rev-vdW-DF2 run on H adatom on Al/Ni-terminated NiAl(110) (remark: this method missed its lab check) finished: formation energy (against H2(g)) = -0.31 eV
HSE06 hybrid DFT run on zinc-blende boron phosphide [F-43m], antimony substitutional on boron, charge state +2 (remark: from a small supercell, whose images affect the defect strongly) finished: on-site force constant of Sb (in any direction) = 24.9 eV/Å²
PBEsol + SOC + Landauer transport run on the Σ5 (310)[001] symmetric tilt grain boundary in rock-salt TaC (remark: the same calculation in r2SCAN missed its lab check on pure metals' clean boundaries) finished: specific resistance = 3.58 fΩ m², mean electron reflection probability = 78.3 %, Landauer conductance per area = 0.2187 ×10¹⁵ S/m²
r²SCAN+rVV10 run on one K atom on free-standing monolayer 1H-MoSe2 with O in place of one Se of the upper face, where it lands from below (remark: the spin state depends on the k-mesh) finished: Hirshfeld moment of K = 0.00 μB, net spin moment = 1 μB
r²SCAN+rVV10//rev-vdW-DF2 run on surface reaction SiHN(CH3)2_ads → N(CH3)2_ads + SiH_ads over Mo(321) (remark: the same calculation in rev-vdW-DF2 missed its lab check; further bonds break past the saddle) finished: activation barrier from the adsorbed reactant = 0.36 eV
LAK ΔSCF on r²SCAN geometries run on indium gallium oxide (amorphous, 1 In per 1 Ga), In atom (neighbours O at 2.03, 2.12, 2.13, 2.23 and 2.29 Å; nearest metal Ga at 3.09 Å; 2.73 Å from the defect) at interstitial H (charge +1; as a hydroxyl; nearest metals Ga at 2.4 Å, In at 2.7 Å, In at 2.8 Å, Ga at 3.1 Å and Ga at 3.3 Å) (remark: not checked against measurements; a learned potential made the glass; without the cell's charged background, about 0.2 eV higher per unit of positive charge) finished: core-level In 3d binding-energy shift (relative to its element's mean in the defect-free film) = 0.28 eV
scalar-relativistic LDA run on an isolated pair of neutral Al and Hg atoms, lowest electronic state found, classical scattering by the repulsive part of the potential, by centre-of-mass energy (remark: not checked against measurements) finished: momentum-transfer cross section (at 100 eV) = 4.06 Å², momentum-transfer cross section (at 300 eV) = 2.50 Å², momentum-transfer cross section (at 1000 eV) = 1.29 Å², momentum-transfer cross section (at 3000 eV) = 0.650 Å²
ωB97M-V/SMD//B3LYP-D4 with 12 explicit outer waters plus a DLPNO-CCSD(T) correction found without them run on reaction of [Cd(H2O)7]²⁺ with C3H4N2 in water to give [Cd(C3H4N2)(H2O)5]²⁺ and 2 H2O, ligand, in any protonation state: imidazole (remark: the same calculation in ωB97M-V/SMD missed its lab check; the method's mean absolute error on like measurements is 2.3 log units) finished: log10 of the binding constant at 25 °C = 5.5
ωB97M-V/SMD//B3LYP-D4 run on third transition state in the aqueous oxidation of the Si-Si bond of Si(SiH3)3-SiH3 (a cluster model of silicon) by HO2⁻, 3 further explicit waters, etchant at 1 mol/L, multistep oxidation; at this point: Si-O forms, O-O breaks and H transfer finished: Si-Si Wiberg bond order (bond to the leaving group) = 0.16, intrinsic atomic orbital charge on the central Si = -0.44 e, intrinsic atomic orbital charge on the leaving Si = 0.94 e, Si-O Wiberg bond order (forming bond) = 0.04
HSE06+D3(BJ) run on vacant S site near the amorphous SiO2/monolayer MoS2 interface, 1.5 Å into monolayer MoS2 from interface 2, site bonded to 3 Mo (remark: one site in one model; the defect moves or rebonds away from this site; a broken-symmetry spin state) finished: net spin moment (charge state -1) = 1 μB, shortest distance across the vacancy, Mo-Mo (charge state -1) = 3.09 Å, largest Hirshfeld spin of one atom, on Mo (charge state -1) = 0.61 μB
RPBE run on NH3/Pt(111), clean surface, coverage 0.94 × 10¹⁴ cm⁻², molecular state (remark: the same calculation in r2SCAN+rVV10 missed its lab check) finished: adsorption energy (negative if bound) = -0.65 eV
HSE06 ΔSCF on r²SCAN+rVV10 geometries run on pristine (0001) facet of hexagonal-phase La2O3, Si atom (in C3H9Si; bonded to 3 C, and to O of the surface) of the adsorbed product of the step SiMe3(NMe2) → SiMe3* + NMe2*, 0.83 nm⁻² coverage (remark: its lab check passed, but had no case like this; the product may have lower forms; a little less sure, as it converged slowly) finished: core-level Si 2p3/2 binding energy (from the vacuum level of the adsorbate-free surface, calibrated to one measured line) = 105.48 eV
scalar-relativistic Hartree-Fock run on arsenic–selenium neutral-atom pair in isolation, energies in the center-of-mass system, collision at zero impact parameter, lowest state found (remark: not checked against measurements) finished: distance of closest approach (at 1 eV) = 1.832 Å, distance of closest approach (at 3 eV) = 1.730 Å, distance of closest approach (at 10 eV) = 1.555 Å, distance of closest approach (at 30 eV) = 1.337 Å, distance of closest approach (at 100 eV) = 1.057 Å, distance of closest approach (at 300 eV) = 0.818 Å
HSE06 on r²SCAN+rVV10 geometries run on rutile TiO2 with 1 Ge for Ti in 8 formula units, (110) film at +2% biaxial strain, space group C2/m (remark: not checked against measurements; for one orientation of the dopants) finished: theoretical band gap = 3.4 eV
BEEF-vdW on rev-vdW-DF2 geometries run on bare monoclinic HfO2(-111) substrate, ordered monolayer of the amine C12H27N (R-NH2 → RNH2*, R = dodecyl) (remark: this kind of calculation missed its lab check) finished: packing density with the lowest energy per molecule (out of 2.29 and 4.58) = 2.29 molecules/nm²
TASK on r²SCAN+rVV10 geometries run on 2H-WS2 (space group P63/mmc) with P replacing 1% of the S atoms (3.7×10²⁰ cm⁻³), layered bulk, neutral dopants in a periodic supercell, undoped r2SCAN+rVV10 lattice parameters, without SOC (remark: the same calculation in HSE06 missed its lab check) finished: optical effective mass (undoped host with as many holes in rigid bands) = 0.686 m_e, unscreened plasma energy (undoped host with as many holes in rigid bands) = 0.860 eV